Calculated properties

Crystal  Space group  Case  Theory  Remark  Result
Cu3ZnTe4  P-3m1, no. 164  (0001) slab  GGA-PBE  -  surface energy σ 0.01 J m-2
WSe2 with 35% WS2, doped with 10^19 cm⁻³ Ta, grown at 900 °C with anion share 0.6  -  -  VASP (PBEsol with hybrid band edges)  an upper limit  base-10 logarithm of the compensating charge per cubic centimeter 12
CoRhO3  R3c, no. 161  -  r2SCAN meta-GGA  -  bulk modulus B_0 262 GPa
Cu2HgS2  P-4m2, no. 115  -  r2SCAN meta-GGA  -  mean atomic volume 19.1 A^3/atom